Calculated properties

## Al1 Au1 Te2 (P4_2/m)
r²SCAN+rVV10 shifted to the HSE06 gap results
long-wavelength refractive index: 2.61
high-frequency dielectric constant: 6.83
refractive index at a wavelength of 589 nm: 2.84
double refraction at long wavelengths: 0.048
birefringence at 589 nm: 0.048
absorption threshold for vertical transitions at α = 1 μm⁻¹: 2.96 eV

## Cu4AuZn8 (I4/mmm)
DFT (r2SCAN) results
plasma frequency: 5.61 eV
Fermi velocity v_F (rms): 9.53 ×10⁵ m/s
ρλ: 15.7 ×10⁻¹⁶ Ω m²
minimum plasma frequency: 5.34 eV
maximum Drude plasma frequency: 5.74 eV
resistivity–mean free path product along the best axis: 15.4 ×10⁻¹⁶ Ω m²